{"compound": "Ti at the coincidence-site interface formed by Ru(0001) and wurtzite-type AlN(000-1) with N termination", "system": "most favorable segregation site, 1 solute per 0.76 nm², supercell with 4:3 surface cells, rotation angle 30°, in-plane strains in AlN of 0.5% and 0.5%", "method": "DFT (r2SCAN)", "remark": "an idealized interface, with no sites tried inside the AlN", "shortest Ti-N distance from the solute [Å]": 2.30, "shortest Ti-Ru distance from the solute [Å]": 2.58, "shortest Ti-Al distance from the solute [Å]": 2.82, "Bader charge of the Ti solute [e]": 1.58, "Voronoi volume of the Ti solute [Å³]": 13.1}